Computed values

r2SCAN predicts that ordered Sr2Mg0.5Zn0.5Sb2 [Cm] (+0.75% biaxial strain in the (001) plane) has a longest Sb–X distance (X = first-shell neighbor) of 3.477 Å and a relative change in the (001) interplanar spacing of -0.900 %.